Computed values

A cobalt atom occupying a germanium lattice site (Co_Ge) in tetragonal GeO2 (1 in 8) was studied in r2SCAN+rVV10, where its substitution energy equals 2.53 eV. Within vdW-DF-cx, C substituting for Sn in alpha-Sn (space group Fd-3m) (1 in 32) (remark: doubtful: it includes the strain energy of another functional's geometry) is found to have a substitution energy of 2.97 eV. A lead atom occupying an indium lattice site (Pb_In) (site 1 of 3) in monoclinic In3Ga3P2Sb4 (space group #8) (1 in 9) was studied in hybrid DFT (HSE06), where its substitution energy equals 1.06 eV. A selenium atom occupying a phosphorus lattice site (Se_P) in rhombohedral La8As3P3N (space group #166) (1 in 6) was studied in r2SCAN+D3(BJ)-ATM, where its substitution energy equals -1.08 eV. A platinum atom occupying a calcium lattice site (Pt_Ca) in ilmenite-type CaSnO3 (1 in 6) was studied in MACE-MPA-0+D3(BJ) (machine-learned potential), where its substitution energy equals 8.16 eV. A magnesium atom occupying a cadmium lattice site (Mg_Cd) (next to 3 S and 1 Se) in rhombohedral ordered Cd0.4Zn0.6S0.2Se0.8 (space group #160) (1 in 8) was studied in DFT-LDA (remark: doubtful: it includes the strain energy of another functional's geometry), where its substitution energy equals -1.46 eV. A gallium atom occupying a mercury lattice site (Ga_Hg) in orthorhombic Mg2HgS3 (space group #43) (1 in 4) was studied in hybrid DFT (HSE06) (remark: doubtful: it includes the strain energy of another functional's geometry), where its substitution energy equals 0.30 eV. A cadmium atom occupying a zinc lattice site (Cd_Zn) (site 2 of 3) in tetragonal Ca2Pt3PdZn4 (space group #115) (1 in 16) was studied in PET-OMat-S (machine-learned potential), where its substitution energy equals 0.49 eV. A chlorine atom occupying a selenium lattice site (Cl_Se) (site 3 of 5) in triclinic ordered PbSn2S0.5Se2.5 (space group #1) (1 in 10) was studied in hybrid DFT (HSE06), where its substitution energy equals -0.05 eV. Within r2SCAN+SOC, a lithium atom occupying a gallium lattice site (Li_Ga) in tetragonal Au5AgGa (space group #123) (1 in 4) (remark: doubtful: it includes the strain energy of another functional's geometry) is found to have a substitution energy of -0.23 eV. Within PET-OMAD-S (machine-learned potential), P substituting for C in Al2CS (space group P-4m2) (1 in 8) is found to have a substitution energy of -0.78 eV. Within DFT (r2SCAN), a bismuth atom occupying a germanium lattice site (Bi_Ge) (next to 1 Ge, 2 Ir and 1 Rh) in orthorhombic Ca2IrRhGe4 (space group #38) (1 in 16) is found to have a substitution energy of 0.70 eV. An iron atom occupying a platinum lattice site (Fe_Pt) in tetragonal PtNi3CuAl3 (space group #99) (1 in 4) was studied in PET-OMat-S (machine-learned potential), where its substitution energy equals 1.39 eV. A cadmium atom occupying a gold lattice site (Cd_Au) in trigonal Sc3PtAu2In3 (space group #157) (1 in 6) was studied in hybrid DFT (HSE06), where its substitution energy equals 1.27 eV. Within DFT (PBEsol), a lead atom occupying an indium lattice site (Pb_In) (site 1 of 5) in trigonal ordered In2.5Al0.5N2As (space group #156) (1 in 15) is found to have a substitution energy of 0.75 eV. A germanium atom occupying a silicon lattice site (Ge_Si) in tetragonal SrAl3Si (space group #107) (1 in 5) was studied in DFT (r2SCAN), where its substitution energy equals -0.22 eV. A cadmium atom occupying an indium lattice site (Cd_In) in cubic Ni3InN (space group #221) (1 in 8) was studied in r2SCAN+SOC, where its substitution energy equals 0.06 eV. Within r2SCAN+rVV10, a phosphorus atom occupying an oxygen lattice site (P_O) in orthorhombic ScOF (space group #62) (1 in 16) is found to have a substitution energy of 9.14 eV. Within hybrid DFT (HSE06), a germanium atom occupying a silicon lattice site (Ge_Si) in orthorhombic HfPtSi (space group #62) (1 in 8) is found to have a substitution energy of 0.54 eV. A tin atom occupying a selenium lattice site (Sn_Se) (site 1 of 4) in 4Hc-TaSe2 (space group #186) (1 in 24) was studied in rev-vdW-DF2 (remark: doubtful: it includes the strain energy of another functional's geometry), where its substitution energy equals 2.27 eV. A cadmium atom occupying an aluminum lattice site (Cd_Al) (next to 6 Ag, 7 Al and 1 Y) in monoclinic YAg5Al7 (space group #5) (1 in 14) was studied in r2SCAN+SOC (remark: doubtful: it includes the strain energy of another functional's geometry), where its substitution energy equals 0.04 eV. Within r2SCAN+SOC, Be substituting for Al in Nb2AlC MAX phase (space group P63/mmc) (1 in 8) is found to have a substitution energy of 1.37 eV. Within r2SCAN+SOC, a selenium atom occupying a sulfur lattice site (Se_S) in orthorhombic Y3InS (space group #63) (1 in 6) (remark: doubtful: it includes the strain energy of another functional's geometry) is found to have a substitution energy of 0.79 eV. Within DFT (PBEsol), a tungsten atom occupying a magnesium lattice site (W_Mg) (3-fold site) in low-pressure Mg3BN3 (1 in 24) is found to have a substitution energy of 4.11 eV. A lead atom occupying a bismuth lattice site (Pb_Bi) in hexagonal Sr5Ga5Bi (space group #187) (1 in 4) was studied in DFT (PBEsol), where its substitution energy equals 0.54 eV. Within SevenNet-l3i5+D3(BJ) (machine-learned potential), a ruthenium atom occupying a mercury lattice site (Ru_Hg) in stannite Cu2HgSiTe4 (space group #121) (1 in 4) is found to have a substitution energy of 1.08 eV. Within DFT-LDA, Re substituting for Si (4-fold site) in Pt2Si3 (space group P63/mmc) (1 in 18) (remark: doubtful: it includes the strain energy of another functional's geometry) is found to have a substitution energy of 3.05 eV. Within DFT-LDA, a substitutional ruthenium atom (Ru_Si) in BC8 Si (1 in 64) (remark: doubtful: it includes the strain energy of another functional's geometry) is found to have a substitution energy of 0.20 eV. Within DFT (PBEsol), Ta substituting for Ir in fcc Ir (space group Fm-3m) (1 in 27) is found to have a substitution energy of -2.42 eV. A germanium atom occupying a silicon lattice site (Ge_Si) in rhombohedral Ca2Pd3Si (space group #166) (1 in 4) was studied in MS-PBEl (remark: doubtful: it includes the strain energy of another functional's geometry), where its substitution energy equals -0.16 eV. Within PET-OMat-S (machine-learned potential), a zirconium atom occupying a titanium lattice site (Zr_Ti) in rhombohedral SnB2TiO6 (space group #148) (1 in 4) (remark: doubtful: the cells may differ in a second way, such as a distortion that only some of them made, so their differences needn't come from the stated change) is found to have a substitution energy of -1.21 eV. Zn substituting for Ag (8-fold site) in Mg5Ag4Cu (space group P4/mmm) (1 in 16) was studied in SevenNet-0 (machine-learned potential), where its substitution energy equals 0.28 eV.